Computed values

[LAK ΔSCF on r2SCAN geometries] amorphous oxide of In and Zn in the atomic ratio 1:5, nearest metal to an H on metal at an O vacancy holding one H (charge -1; with two electrons trapped on metals) (remark: not checked against measurements; a learned potential made the glass; most sites may ionize in a larger cell; most sites are probably less stable than at charge +1): dispersion (1 s.d.) of zinc 2p core-level shifts among the 4 such sites occupied by zinc = 0.34 eV
[r2SCAN ΔSCF] amorphous oxide of In and Zn in the atomic ratio 1:2, nearest metal to an H on metal at interstitial H (charge -1) (remark: not checked against measurements; a learned potential made the glass; some sites may ionize in a larger cell; some sites aren't minima in HSE06; some sites include a lasting rearrangement of the glass; most sites probably have a lower form): dispersion (1 s.d.) of zinc 2p core-level shifts among the 7 such sites occupied by zinc = 0.24 eV
[LAK ΔSCF on r2SCAN geometries] amorphous In-Ga-Zn-O (In:Ga:Zn = 10:1:1), random atom, without defects (remark: not checked against measurements; a learned potential made the glass): site-to-site variation (1σ) in the Zn 2p core-level shift across 8 sites = 0.23 eV, Zn 2p ⟨ΔE_b⟩ over the 5 sites with bonds to 4 O (zero at the mean Zn binding energy of the film without defects) = 0.04 eV, Zn 2p ⟨ΔE_b⟩ over the 3 sites with bonds to 5 O (zero at the mean Zn binding energy of the film without defects) = -0.04 eV
[LAK ΔSCF on r2SCAN geometries] amorphous In-Ga-Zn-O (In:Ga:Zn = 5:1:3), metal with a share of the trapped electrons at interstitial H (charge -1; with two electrons trapped on metals) (remark: not checked against measurements; a learned potential made the glass; most sites may ionize in a larger cell; most sites include a lasting rearrangement of the glass; most sites are probably less stable than at charge +1): dispersion (1 s.d.) of zinc 2p core-level shifts among the 5 such sites occupied by zinc = 0.12 eV
[LAK ΔSCF on r2SCAN geometries] a-InGaZnO4 obtained at a quenching rate of 270 K ps⁻¹, nearest metal to an H on metal at an O vacancy holding one H (charge -1; with two electrons trapped on metals) (remark: not checked against measurements; a learned potential made the glass; most sites may ionize in a larger cell; most sites include a lasting rearrangement of the glass; most sites are probably less stable than at charge +1): dispersion (1 s.d.) of zinc 2p core-level shifts among the 7 such sites occupied by zinc = 0.23 eV